Calculated properties

(Ca, Zr) co-doped layered hexagonal AlN with 8.33% Ca and 8.33% Zr on the cation sites, layers held flat, epitaxially strained to the (0001) plane of the wurtzite phase at 0% biaxial strain, single Al40Ca4Zr4N48 SQS by r2SCAN+rVV10 (remark: not checked against measurements) -> energy relative to the wurtzite film 362.5 meV per formula unit
α-cristobalite SiO2(101) surface with 4.9 single silanol groups per nm², band of the skeletal bend at CH bonded to two C and Ir (mixed with the skeletal bend at Ir bonded to four C and O; the 3rd highest in wavenumber of 4 such; one mode per cell) at the reacting site after the step O-H* + Ir(MeCp)(chd) → O-Ir(chd)* + MeCpH (chd = 1,3-cyclohexadiene), 1.6 nm² per periodic cell by r2SCAN+rVV10 (remark: such values missed their lab check in r2SCAN+rVV10; the product may have lower forms) -> harmonic wavenumber 518 cm-1, harmonic wavenumber with D in place of H 470 cm-1
reaction SiH* → H* + Si* on Si-terminated Mo3Si(110) precovered with 14.8 Si per nm², slab cell with a surface area of 1.35 nm² by optB88-vdW//rev-vdW-DF2 (remark: not checked against measurements; an adsorbed state may be short-lived; the surface itself rearranges; the layer has a lower arrangement that the search missed) -> reaction energy (each species adsorbed separately) -0.39 eV
the reaction CH3CHOH* → CH3CHO* + H* on Pt(111) by rev-vdW-DF2 (remark: this method missed its lab check) -> activation barrier from the adsorbed reactant 0.66 eV
bare Ir(111), ordered monolayer of the alcohol C10H5F17O (R-OH → RO* + ½ H2, R = 1H,1H,2H,2H-perfluorodecyl) by rev-vdW-DF2 (remark: not checked against measurements; a thicker slab probably binds a little more strongly; a small difference, which magnifies errors) -> reaction energy per added molecule (on going from 2.24 to 2.62 per nm², negative if favourable) -0.6 eV, reaction energy per added molecule (on going from 2.62 to 3.14 per nm², negative if favourable) -0.9 eV
WSi2 (space group I4/mmm, tetragonal), palladium hopping between interstitial positions by r2SCAN -> Bader charge of Pd (in the lowest state) -2.50 e, magnetic moment of Pd (in the lowest state) 0 μB, relaxation volume (in the lowest state) 25.1 Å³, shortest Pd-Si distance (in the lowest state) 2.16 Å, shortest Pd-W distance (in the lowest state) 2.66 Å
InGaZnO4:Sb (R3m, 11.1% substitution on the Zn site, [Sb] = 1.4×10²¹ cm⁻³), Ga and Zn ordered into separate layers, periodic C1h impurity centers in the neutral charge state, lattice vectors from r2SCAN before doping, SOC off by LAK on r2SCAN geometries (remark: not checked against measurements; another form is close in energy, and other methods may prefer it) -> computed mean energy of the impurity band in the gap (above the valence band edge) 1.43 eV, computed bottom of the impurity band in the gap (above the valence band edge) 1.06 eV, computed top of the impurity band in the gap (above the valence band edge) 1.51 eV, filling of the impurity band in the gap 100 %, share on Sb of the impurity band in the gap 30 %, share on Sb's neighbors of the impurity band in the gap 48 %
wurtzite AlN (space group P63mc, hexagonal), hafnium–boron defect pair (Hf_{Al}–B_{Al}), charge 0, spin 1/2, about C1 symmetry, nucleus: Hf with 5 N at 2.06 to 2.82 Å, part of the defect and with the most spin by PBEsol on HSE06 geometries (remark: hardly checked against measurements for such a metal; the orbital term is left out, and may be large; the isotropic part lacks core polarization) -> isotropic ¹⁷⁷Hf hyperfine coupling a 65.6 MHz, axial ¹⁷⁷Hf hyperfine coupling b (A∥ = a + 2b) 10.8 MHz
rutile SnO2 (space group P42/mnm, tetragonal), V_{Sn}-mediated Hf_{Sn} diffusion, path: the lowest for long-range travel along one line, charge -4 by r2SCAN (remark: depends on the cell's size; not checked against measurements) -> lowest principal value of the saddle's elastic dipole less the ground state's orientation average (positive if it expands the crystal) -10.9 eV, middle principal value of the saddle's elastic dipole less the ground state's orientation average (positive if it expands the crystal) -3.9 eV, highest principal value of the saddle's elastic dipole less the ground state's orientation average (positive if it expands the crystal) 15.7 eV
dissociation of adsorbed RuH2(PF3)4 into adsorbed RuH(PF3)4 and H on the Al/Ru-terminated RuAl(110) surface by RPBE//rev-vdW-DF2 (remark: an earlier saddle may be higher; further bonds break past the saddle) -> energy of the transition state relative to the gas-phase reactant 0.50 eV
amorphous Si2N2O, reaction Si-N + HCl → Si-Cl + H-N of one molecule with one Si-N bond, at one 1.87 Å bond picked for a low product, with the attacked Si bonded to 1 O and 3 N, and the leaving N to 3 Si at angles of 89° and 153° to the bond, in the product by r2SCAN+rVV10 (remark: a learned potential made the glass) -> distance from the attacked Si to the leaving N 3.10 Å, distance from the attacked Si to the molecule's Cl 2.09 Å, distance from the molecule's Cl to the transferred H 3.29 Å, distance from the leaving N to the transferred H 1.01 Å
ZrSiO4 (space group I41/amd), Y on Zr's site, charge +1, spin 1, about C1 symmetry, nucleus: Zr with 8 O at 2.06 to 2.31 Å, 7.08 Å from the atom with the most spin by HSE06 (remark: the isotropic part is numerically unsure by about 3 MHz; the isotropic part lacks core polarization) -> principal ⁹¹Zr hyperfine value (smallest in size) 5.53 MHz, principal ⁹¹Zr hyperfine value (middle in size) 5.74 MHz, principal ⁹¹Zr hyperfine value (largest in size) 6.44 MHz
the gas-phase ligand exchange SiHCl3 + SiH4 → SiH2Cl2 + SiH3Cl by transition-state theory with Eckart tunneling on PW6B95-D3(BJ)//ωB97X-D3(BJ) (remark: not checked against measurements) -> log10 of the rate constant in cm³ molecule⁻¹ s⁻¹ (100 °C, high-pressure limit) -38.0, log10 of the rate constant in cm³ molecule⁻¹ s⁻¹ (200 °C, high-pressure limit) -32.7, log10 of the rate constant in cm³ molecule⁻¹ s⁻¹ (300 °C, high-pressure limit) -29.1, log10 of the rate constant in cm³ molecule⁻¹ s⁻¹ (400 °C, high-pressure limit) -26.6
beta-Ga2O3 (space group C2/m, monoclinic), sulfur–magnesium defect pair (S_{O}–Mg_{Ga}), q = +1, sites: Ga (6 O at 1.94–2.07 Å) and O (3 Ga at 1.84–1.94 Å) by r2SCAN (remark: such values missed their lab check) -> initial-state O 1s binding-energy shift from the perfect crystal (one atom 3.1 Å from the defect's centre, the higher in value of 2 sorts there) 0.33 eV, initial-state O 1s binding-energy shift from the perfect crystal (one atom 3.3 Å from the defect's centre) -0.24 eV, initial-state O 1s binding-energy shift from the perfect crystal (one atom 3.9 Å from the defect's centre) 0.53 eV, initial-state O 1s binding-energy shift from the perfect crystal (one atom 5.3 Å from the defect's centre) 0.57 eV, initial-state O 1s binding-energy shift from the perfect crystal (one atom 5.5 Å from the defect's centre) 0.76 eV, initial-state O 1s binding-energy shift from the perfect crystal (one atom 6.3 Å from the defect's centre) 0.55 eV
reaction Ti(CH3CH(CH3)O)4* + H* → Ti(CH3CH(CH3)O)3* + CH3CH(CH3)OH* on Si-terminated C54-TiSi2(111) precovered with 13.2 H per nm², slab cell with a surface area of 1.82 nm² by r2SCAN+rVV10//rev-vdW-DF2 (remark: the same calculation in rev-vdW-DF2 missed its lab check on clean surfaces' barriers; the surface itself rearranges; the layer rearranges into a lower form than its reference; the layer has a lower arrangement that the search missed; the layer rearranges into a higher form than its reference, and a lower one may exist; the search may have missed a lower arrangement of the layer; may include a further rebuilding of the surface; the barrier may be too low, as DFT didn't follow the whole path) -> activation barrier from the separately adsorbed reactants 1.82 eV
MoP (space group P-6m2, hexagonal), F bound to the Mo vacancy, F coordinated by 2 Mo and 4 P by r2SCAN -> Bader charge of F -0.74 e, Bader volume of F 9.1 Å³
alpha-Al2O3 (space group R-3c), interstitial Ag, net spin 2 μB at charge +3 and 1 μB at charge +2 by r2SCAN (remark: the same atoms are lower as another defect; such values missed their lab check) -> emission width at 0 K (electron capture at charge +3) 0.68 eV
h-BN (space group P63/mmc, hexagonal), vacancy–nitrogen defect pair (V_{B}–N_{B}), at the measured lattice, charge -2, spin 1/2, about C1 symmetry, nucleus: B with 3 N at 1.42 to 1.52 Å, 2.55 Å from the atom with the most spin by DD-PBE0 on HSE06 geometries -> isotropic ¹¹B hyperfine coupling a 2.02 MHz, axial ¹¹B hyperfine coupling b (A∥ = a + 2b) -1.09 MHz, quadrupole coupling eQVzz/h of ¹¹B 3.79 MHz, net spin on the atom (in its Voronoi cell) 0.022 electrons
RhSi (space group Pnma, orthorhombic), aluminum at the silicon position (Al_{Si}), Δμi ≤ 0 and vacancy E_f ≥ 0 as the only bounds on the rich limits, no limits from other compounds by RPBE on r2SCAN geometries (remark: not checked against measurements) -> solution energy (Rh-rich, Al from bulk Al) -1.43 eV, solution energy (Si-rich, Al from bulk Al) 0.15 eV
a regular Si-O bond near the interface of Si4O5N2 on Si(001), 1.4 Å into the amorphous Si4O5N2 from interface 1, total charge 0, reaction: among the atoms of Si-O + H2, a step that breaks H-H and forms Si-H and O-H by r2SCAN + transition-state theory with a kT/h prefactor (remark: one path at one site in one model; a more direct path may be much lower; the products have a lower arrangement; not checked against measurements) -> log10 of the zero-point-corrected reverse rate per second (at 125 °C) 0.1, log10 of the zero-point-corrected reverse rate per second (at 400 °C) 5.5
VN (space group Fm-3m), in tension along [110], other stresses relaxed by r2SCAN (remark: in r2SCAN the structure is unstable, or nearly so, even before it's strained) -> volume change (at 15% tensile strain) 4.3 %, volume change (at 17.5% tensile strain) 5.6 %, volume change (at 20% tensile strain) 6.9 %, volume change (at 22.5% tensile strain) 8.3 %, volume change (at 25% tensile strain) 9.8 %, volume change (at 27.5% tensile strain) 11.5 %
an O vacancy near the interface of amorphous SiO2 on β-Ga2O3(-201), 3.0 Å into the β-Ga2O3 from interface 2, at a site bonded to 4 Ga, Fermi level at the VBM of β-Ga2O3, against O2 molecules by HSE06 (remark: one site in one model; includes a wider rearrangement of the stack; not converged with the cell's size; not checked against measurements) -> formation energy (charge +2) -1.78 eV
O substituting for C close to the interface of SiO2 with the polar 4H-SiC surfaces, 3.6 Å into 4H-SiC from interface 2 (C face, (000-1), 4H-SiC/SiO2), site bonded to 4 Si by HSE06 (remark: one site in one model; this method missed its lab check; includes rebonding) -> mass-weighted displacement ΔQ between the charge states (+2/0) 7.3 amu^½ Å
magnesium- and germanium-codoped wurtzite AlN, with 16.7% and 16.7% of cation sites occupied, respectively, no applied stress, one quasirandom Al32Mg8Ge8N48 supercell, single-domain homogeneous reversal by way of the h-BN-type structure by r2SCAN (remark: the same calculation in r2SCAN+rVV10 missed its lab check; real films switch at far lower fields) -> intrinsic coercive field from the path's steepest slope (forward) 34.3 MV/cm, intrinsic coercive field from the path's steepest slope (backward) 33.5 MV/cm
K substituting for Zr in amorphous Zr41Si11N48, averaged over sites by r2SCAN (remark: not checked against measurements; a learned potential made the glass) -> substitution energy (against bulk K and bulk Zr) 3.94 eV
bare anatase TiO2(101), ordered monolayer of the carboxylic acid C7H5F9O2 (R-COOH → RCOO* + H*, R = 1H,1H,2H,2H-perfluorohexyl, H* on a surface anion), 3.45 molecules per nm², 2 per cell by rev-vdW-DF2 -> number of gauche bonds in the tails 0 per cell, mean number of bonds to the surface 1.5 per molecule, mean bond length from the molecule's O to the surface's Ti 2.04 Å
a-Al2O3-coated a-In3GaZn2O8, O vacancy (charge 0; 3.3 Å into the amorphous Al2O3 from the interface; nearest its centre are Al at 1.8 Å, Al at 1.8 Å and Al at 1.9 Å) in a stack by PBEsol on HSE06 geometries (remark: atoms' shifts narrowly missed their lab check; one small model of the interface) -> initial-state O 1s binding-energy shift caused by the defect (one atom 3.3 Å from the defect's centre) 0.06 eV, initial-state O 1s binding-energy shift caused by the defect (one atom 3.7 Å from the defect's centre) 0.11 eV
SiO2 on the polar faces of Al0.25Ga0.75N, Ga dangling bond (backed by three N) (charge -1; 0.2 Å into the Al0.25Ga0.75N from the interface at the metal face (0001) of Al0.25Ga0.75N; nearest its centre are Ga at 0.0 Å, N at 2.2 Å and N at 2.2 Å) in a stack by PBEsol on HSE06 geometries (remark: atoms' shifts narrowly missed their lab check; one small model of the interface) -> initial-state Ga 2p binding-energy shift caused by the defect (mean over 2 atoms 3.2 Å from the defect's centre) -0.56 eV, initial-state Ga 2p binding-energy shift caused by the defect (mean over 2 atoms 3.3 Å from the defect's centre, the lower in value of 2 sorts there) -0.54 eV, initial-state Ga 2p binding-energy shift caused by the defect (one atom 3.3 Å from the defect's centre, the higher in value of 2 sorts there) -0.48 eV, initial-state O 1s binding-energy shift caused by the defect (one atom 3.3 Å from the defect's centre) -0.33 eV, initial-state Si 2p binding-energy shift caused by the defect (one atom 3.3 Å from the defect's centre) -0.36 eV, initial-state O 1s binding-energy shift caused by the defect (mean over 2 atoms 3.4 Å from the defect's centre) -0.42 eV
antiferroelectric PbZrO3, hydrogen interstitial (H_{i}) by r2SCAN -> distance from the H atom to its nearest neighbour, O (charge +1) 0.97 Å, distance from the H atom to its nearest neighbour, O (charge -1) 2.17 Å
wurtzite BeO (space group P63mc, hexagonal), vacancy on the beryllium sublattice (V_{Be}), total magnetic moment 1 μB for q = -1 and 0 μB for q = -2 by r2SCAN (remark: such values missed their lab check) -> emission width at 0 K (electron capture at charge -1) 0.68 eV
amorphous In-Ga-Zn oxide (In:Ga:Zn = 1:3:6), O atom (of those within 4 Å) whose 1s level changes most at an O vacancy holding one H (charge -1; with two electrons trapped on metals) by r2SCAN ΔSCF (remark: not checked against measurements; a learned potential made the glass; without the cell's charged background, about 0.2 eV higher per unit of positive charge; some sites may ionize in a larger cell; some sites aren't minima in HSE06; some sites include a lasting rearrangement of the glass; most sites are probably less stable than at charge +1) -> core-level O 1s binding-energy shift (relative to its element's mean in the defect-free film, mean over 31 sites) -0.45 eV, core-level O 1s binding-energy shift (relative to its element's mean in the defect-free film, lowest of 31 sites) -1.27 eV, core-level O 1s binding-energy shift (relative to its element's mean in the defect-free film, highest of 31 sites) 0.18 eV, core-level O 1s binding-energy shift (relative to its element's mean in the defect-free film, mean over the 4 sites where it's bonded to 2 Ga and 1 Zn) 0.03 eV, core-level O 1s binding-energy shift (relative to its element's mean in the defect-free film, mean over the 6 sites where it's bonded to 1 Ga and 2 Zn) -0.47 eV, core-level O 1s binding-energy shift (relative to its element's mean in the defect-free film, mean over the 3 sites where it's bonded to 1 Ga and 3 Zn) -0.22 eV
amorphous In-Ga oxide (In:Ga = 2:1), O atom (bonded to 3 In and 1 Ga; 3.56 Å from the defect) at an O vacancy (charge 0; the missing O was bonded to 4 In; nearest metals In at 1.8 Å, In at 2.1 Å, In at 2.3 Å, In at 2.7 Å and Ga at 3.7 Å) by LAK on r2SCAN geometries (remark: such values missed their lab check; a learned potential made the glass) -> quadrupole coupling C_Q of ¹⁷O -2.42 MHz